Compound; Space group; Functional; Result
aramayoite (Ag3BiS6Sb2); -; r²SCAN; "effective mass of holes at an angle of 14° to [101] 0.46 m₀; hole effective mass at 21° from the b axis 0.68 m₀; effective mass of holes at an angle of 15° to [1−1−1] 1.2 m₀"
BaYCuTe2S; Cmcm; HSE06; "calculated minimum direct band gap 1.79 eV; calculated Eg (with SOC) 1.06 eV; calculated spin-orbit-corrected direct band-gap energy 1.62 eV"
In3NbTi4; I4/mmm; r²SCAN; mean interband ε″ (800–2500 nm) 37
BrCs2F6W; C2/m; r2SCAN+U; "energy separation between the spin-up and spin-down valence band maxima 0.14 eV; energy of the other spin channel's band edge above the conduction band minimum 0.48 eV"
O3PbRb2; Cmc21; r²SCAN; "linear pressure coefficient of Eg 53.3 meV/GPa; calculated dE_g/d ln V -2.29 eV; calculated dE_g^dir/d ln V -2.29 eV; bulk modulus B 43.1 GPa"
GaLa4Se2Te; P2/m; r2SCAN+rVV10; elastic stiffness constant C46 23.7 GPa
Au8GeIn2; Immm; r²SCAN; "small-sphere absorption in water over the 400–700 nm range 18 μm²/μm³; small-sphere absorption in water over the 700–1350 nm range 2.7 μm²/μm³"
C2CoTh; Amm2; r²SCAN; "thorium 6d occupation number per atom 2.4; occupied Th 6d band centre relative to EF -3.87 eV; thorium 5f occupation number per atom 0.6; occupied Th 5f band centre relative to EF -2.55 eV; cobalt 3d occupation number per atom 7.7; occupied Co 3d band centre relative to EF -2.17 eV"
SnVBr4; P2/m; HSE06; "calculated minimum direct band gap 2.69 eV; calculated Eg (with SOC) 2.65 eV"
antimony(V) fluoride (SbF5); C2/c; HSE06; "calculated minimum direct band gap 6.44 eV; calculated Eg (with SOC) 6.31 eV; calculated spin-orbit-corrected direct band-gap energy 6.45 eV"
LiTaSiO5; P21/c; r²SCAN; "linear pressure coefficient of Eg 14.9 meV/GPa; calculated dE_g/d ln V -1.97 eV; calculated dE_g^dir/d ln V -1.97 eV; bulk modulus B 132 GPa"
KGa(SO4)2; C2/m; r²SCAN; energy separation between the two highest valence bands 0.12 eV
AsAu5Mg6; Immm; r²SCAN; "bare intraband plasma frequency ħω_p 5.87 eV; minimum Drude plasma frequency over polarization directions 5.43 eV; energy of the lowest-lying plasmon 9.59 eV; LSPR quality factor −ε′/ε″ (λ = 633 nm) 1.3; opaque-surface solar absorptance α_sol 20 %; luminous transmittance of a 10 nm thick film 23 %"
Cs2ScGaSe4; Fddd; r2SCAN+rVV10; "nearest-neighbour Ga–Se distance 2.43 Å; nearest-neighbour Sc–Se distance 2.54 Å; nearest-neighbour Cs–Se distance 3.71 Å"
CrNi6Cu; P4/mmm; r²SCAN; "zz component of the Cr electric-field-gradient tensor in its principal axis system 0.30 ×10²¹ V/m²; (Vxx − Vyy)/Vzz at the Cr site 0.00; Cr quadrupolar coupling magnitude 1.08 MHz; highest Cr NQR frequency 0.542 MHz; zz component of the Cu electric-field-gradient tensor in its principal axis system 0.97 ×10²¹ V/m²; (Vxx − Vyy)/Vzz at the Cu site 0.00"
BiIrMg4; C2/c; r²SCAN; "mean net atomic charge of Mg from Bader analysis 1.47 e; mean net atomic charge of Ir from Bader analysis -3.59 e; mean net atomic charge of Bi from Bader analysis -2.30 e"